Computed values

monoclinic HfO<sub>2</sub>, sulfur dopant on an oxygen site paired with a tungsten dopant on a hafnium site (S<sub>O</sub>–W<sub>Hf</sub>), charge 0, spin 1, on the O site with 3 Hf at a mean 2.08 Å, about C1 symmetry, nucleus: Hf with 7 O at 2.04 to 2.26 Å, 3.35 Å from the atom with the most spin; HSE06 (remark: hardly checked against measurements for such a metal; the isotropic part lacks core polarization); ¹⁷⁷Hf isotropic hyperfine parameter a<sub>iso</sub>: 5.61 MHz; ¹⁷⁷Hf anisotropic hyperfine parameter b (A∥ = a + 2b): 0.24 MHz
substitutional Ga on the As site near the interface of Al<sub>2</sub>O<sub>3</sub> on In<sub>0.5</sub>Ga<sub>0.5</sub>As(110), 0.7 Å into the In0.5Ga0.5As from interface 1, the upper (110) face of In0.5Ga0.5As against Al2O3, at a site bonded to 1 Al + 2 Ga + 1 In; HSE06 (remark: one site in one model; this method missed its lab check); isotropic 69Ga hyperfine parameter at the most spin-polarized atom in charge state +1: -51.8 MHz
reaction CHOH* → CH* + OH* on η2-CuAl(001); non-spin-polarized r2SCAN+rVV10//rev-vdW-DF2 (remark: the same calculation in rev-vdW-DF2 missed its lab check; these minima needn't be the lowest); forward reaction barrier relative to the local minimum directly before the TS: 0.229 eV; transition-state energy relative to the local minimum just after it on the reaction path: 1.498 eV
Ge(100)-(2×1):H with H–Ge–Ge–H dimers, F atom (in HF, which has no bond to the surface; bonded to H; donating an H bond to F) of reacted F2 (split into HF (with H from the slab, with no bond to the surface) and F (on Ge)), coverage 0.78 per nm²; r2SCAN+rVV10 (remark: other products may be lower); fluorine–hydrogen bond length: 0.95 Å; H···acceptor distance of the hydrogen bond donated to F: 1.60 Å; height relative to the topmost heavy atom of the surface before adsorption: 1.3 Å
the transition state for diffusion of O into the Pd(111) surface, the most weakly bound atom of an adsorbed layer of 5.0 O atoms/nm² (3 per cell), with the others left on the surface, between its most stable site on the surface and that up to 2.15 Å deep; rev-vdW-DF2; wavenumber ν̃ of the lower of two localised O modes across the path in a static lattice: 577 1/cm; ν<sub>⊥</sub>(O) (higher of two modes perpendicular to the path, fixed host): 691 1/cm
lateral O transport along the coincidence interface of the (111) face of Rh with the Si-terminated (111) face of 3C-SiC, matched at 4:3 surface cells, rotated by 30°, SiC strained by 0.7% and 0.7%; r²SCAN (remark: this method missed its lab check; an idealized interface); energy of the segregated solute minus that at its most stable site in bulk Rh: -1.93 eV
OH adsorbed on Mo(110) precovered with 2.3 acac per nm², 1.75 nm² cell, acac: acetylacetonate; optB88-vdW//rev-vdW-DF2 (remark: the same calculation in rev-vdW-DF2 missed its lab check on clean surfaces; the layer rearranges into a lower form than its reference; the clean surface's cell may differ in width); shift in adsorption energy vs. the clean surface (positive if weaker): 0.19 eV
reaction Ru(Me-amd)2(CO)2* → Ru(Me-amd)2(CO)* + CO* on Ru(0001) precovered with 7.5 O per nm², 1.59 nm² cell, Me-amd: N,N'-dimethylacetamidinate; RPBE//rev-vdW-DF2 (remark: the barrier may be far too high, as the path may not begin at the reactant's lowest pose); transition-state energy referenced to the vapor-phase reactant: 1.66 eV
bromine-modified amorphous Al<sub>2</sub>O<sub>3</sub> (bare starting surface, 5.4 substitutions/nm², each replacing one O with 2 Br), 1.11 nm² cell; HSE06//r2SCAN+rVV10 (remark: a rebuilt layer, which a real surface needn't reach; one patch of a glass that a learned potential made; the slab may be too thin); vacuum-referenced VBM of the slab's upper half: -8.15 eV; lowest unoccupied eigenvalue of the upper half of the slab, aligned to the vacuum level: -3.16 eV
alpha-cristobalite SiO<sub>2</sub> (101) surface carrying 4.9 × 10¹⁴ single silanols/cm², band of the Ru-O stretch of OH bonded to Ru (mixed with the skeletal bend at C bonded to O and Ru; skeletal bend at Ru bonded to two C and three O; one mode per cell) at the reacting site after the step O-Ru(C5H5)(CO)2* + H2O → O-Ru(OH)(CO)2* + CpH (earlier: RuCpEt(CO)2 binds at O-H and loses Et as C2H6), 1.6 nm² cell; r2SCAN+rVV10 (remark: the product may have lower forms); average interatomic distance in the bonds that stretch: 2.040 Å; Cartesian IFC between the bonded atoms in the bond direction: 10.4 eV/Å²
Br/Si(111), coverage 1.3 Br nm⁻², adsorbed on the clean 2×2 adatom/rest-atom reconstruction, 1.53 nm² cell; r2SCAN+rVV10 (remark: this method missed its lab check on level shifts); vacuum-referenced VBM of the slab's upper half: -4.82 eV; lowest unoccupied eigenvalue of the upper half of the slab, aligned to the vacuum level: -4.57 eV
amorphous indium gallium oxide with an atomic In:Ga ratio of 1:2, O atom (bonded to 1 In and 2 Ga; 2.84 Å from the defect) at interstitial H (charge -1; as H on metal; nearest metals In at 1.7 Å, In at 2.3 Å, Ga at 3.0 Å, In at 3.1 Å and Ga at 3.1 Å); HSE06 on r2SCAN geometries (remark: such values missed their lab check; a learned potential made the glass; usually not the lowest form at this charge); ¹⁷O quadrupole coupling constant (C_Q): 5.32 MHz